First-principles data

When the (010) surface plane of Pd5Fe (Cmmm, no. 65) (17.2 Å thick film) is calculated with HSE06 (remark: doubtful: it includes the strain energy of another functional's geometry), the surface energy per unit area is 1.42 J/m².
We ran r2SCAN on the (010) surface plane of Sc2Te3 (scandium(III) telluride) (P21/m, no. 11) (8.1 Å thick film) and found that its IP is 5.69 eV.
We ran PBEsol on Si substituting for C (next to 3 Nb and 2 Ta) in TaNbC2 (P-6m2) (1 in 16) (remark: doubtful) and found that its N(E) within ~0.4 eV of EF is 0.383 states/eV per atom.
When the (010) surface plane of TiSiGe (Fdd2, no. 43) (4.3 Å thick film) is calculated with r2SCAN, the mean distance to the closest neighbouring atom is 2.486 Å, the slab thickness d between the centres of the outermost atoms is 2.714 Å and the closest atom–atom distance is 2.474 Å.
When BaGeP2 (I-42d, no. 122) is calculated with r2SCAN, the E_form is -0.71 eV atom⁻¹.
We ran MACE-MPA-0 (machine-learned potential) on a neutral missing Fe atom in PtFeMnTi (F-43m, no. 216) (32-atom supercell, referenced to the pure elements) and found that its defect formation energy is 0.55 eV.
We ran r2SCAN+SOC on the (101) surface of MoPt3Cu2 (P4/mmm) (10.7 Å film) and found that its N(E) within ~0.2 eV of EF is 0.682 states/eV per atom.
We ran rev-vdW-DF2 on TaSn2VSe8 (P2/m, no. 10) and found that its E_form is -0.49 eV atom⁻¹.
We ran r2SCAN on the (100) surface plane of Ir2MoTi3 (Cmmm, no. 65) (4.4 Å thick film) and found that its N(E) within ~0.2 eV of EF is 0.907 states/eV per atom.
We ran MACE-MPA-0 (machine-learned potential) on Pd5AgPt2Mg4 (C2/m, no. 12) and found that its cell volume per atom is 16.1 Å3/atom.
When a neutral missing Pt atom (site 2 of 3) in Pt3HfS3Se5 (Cm, no. 8) (24-site supercell) is calculated with r2SCAN+D3(BJ)-ATM, the computed occupied-unoccupied gap is 0.000 eV.
We ran PET-MAD-S 1.6 (machine-learned potential) on AgAuZr4 (P4/mmm, no. 123) and found that its cell volume per atom is 21.3 Å3/atom.